First-principles data

HSE06 run on Hf3TiRu2 (space group Amm2) finished: electronic DOS in a window of about ±0.2 eV centered on the Fermi energy = 0.625 states/eV per atom
LDA run on CaMgNiGa2 (space group P4/mmm) finished: electronic DOS in a window of about ±0.2 eV centered on the Fermi energy = 0.512 states/eV per atom
HSEsol run on RuNi2Al3 (space group P-3m1, No. 164), biaxially strained by +1.5% in the (11-20) plane, cell otherwise fixed finished: electronic DOS in a window of about ±0.2 eV centered on the Fermi energy = 0.350 states/eV per atom, E_strained − E_unstrained = 7.526 meV atom⁻¹, direction-averaged in-plane stress σ_ip (positive for tension) = 6.360 GPa
LDA run on Zr2GeAs3 (space group P-4m2) finished: electronic DOS in a window of about ±0.2 eV centered on the Fermi energy = 0.331 states/eV per atom
r²SCAN run on MoCr4Al (space group F-43m, No. 216), uniaxially strained by +0.75% along [110] finished: electronic DOS in a window of about ±0.2 eV centered on the Fermi energy = 0.549 states/eV per atom, E_strained − E_unstrained = 0.647 meV atom⁻¹, uniaxial stress (tension positive) = 2.113 GPa
r²SCAN run on LaLuRu2O6 (space group R3, No. 146) finished: electronic DOS in a window of about ±0.2 eV centered on the Fermi energy = 0.432 states/eV per atom, spin polarisation near the Fermi level = -99.91 %, largest atomic spin magnetic moment = 0.795 μ_B
AM05 run on ordered Al0.5Ga0.5 (space group R-3m, No. 166), biaxially strained by -1.5% in the (0001) plane, cell otherwise fixed finished: electronic DOS in a window of about ±0.2 eV centered on the Fermi energy = 0.389 states/eV per atom, average Fermi velocity = 14.22 10⁵ m/s
r²SCAN run on PdCu (space group R-3m), at 3 GPa finished: electronic DOS in a window of about ±0.2 eV centered on the Fermi energy = 0.437 states/eV per atom, average Fermi velocity = 6.682 10⁵ m/s
rVV10 run on 1T-niobium(IV) selenide (space group P-3m1, No. 164) finished: electronic DOS in a window of about ±0.2 eV centered on the Fermi energy = 0.644 states/eV per atom, average Fermi velocity = 4.304 10⁵ m/s, Hill-averaged shear modulus G_H = 26.86 GPa, VRH Young's modulus = 66.86 GPa, C11 = 121.8 GPa, C12 = 26.46 GPa
LDA run on SiTe (silicon monotelluride) (space group Imma, No. 74) finished: electronic DOS in a window of about ±0.2 eV centered on the Fermi energy = 0.195 states/eV per atom, average Fermi velocity = 3.703 10⁵ m/s
GAM run on ordered PbZn0.5Hg0.5Te2 (space group P2/m, No. 10) finished: electronic DOS in a window of about ±0.2 eV centered on the Fermi energy = 0.251 states/eV per atom
r²SCAN run on FeMnO3 (space group P21/m, No. 11) finished: electronic DOS in a window of about ±0.2 eV centered on the Fermi energy = 0.166 states/eV per atom, spin polarisation near the Fermi level = -61.50 %, largest atomic spin magnetic moment = 3.735 μ_B